Task: estimate the rev-vdW-DF2 result for an ordered monolayer of the thiol C10H5F17S (R-SH → RS* + H*, R = 1H,1H,2H,2H-perfluorodecyl, H* on a surface anion) on bare tetragonal SrTiO3(001), SrO-ended (surface density 3.3 molecules per nm², 1 in each cell) (remark: this kind of calculation missed its lab check; such changes were mostly too negative).
Answer: WF shift vs. uncoated substrate (flat-band vacuum-level step) 4.19 eV

Q: What does r2SCAN+rVV10 on rev-vdW-DF2 geometries give for an ordered monolayer of the thiol C10H5F17S (R-SH → RS* + ½ H2, R = 1H,1H,2H,2H-perfluorodecyl) on clean nickel (111) surface (surface density 2.75 molecules per nm², 1 in each cell) (remark: this kind of calculation missed its lab check; such changes were mostly too negative)?
A: The ΔWF upon coating is 0.03 eV.